DFT results

Within r²SCAN, Zr2Ni3Zn (P63/mmc) is found to have a bare intraband plasma frequency ħω_p of 3.27 eV, a smallest principal value of unscreened ħω_p of 3.11 eV, a lowest bulk plasmon energy of 15.49 eV, a plasmonic FOM (−Re ε/Im ε) at 633 nm of 0.18, a solar absorptance α_s (opaque) of 35 % and a daylight transmission at 10 nm thickness of 17 %.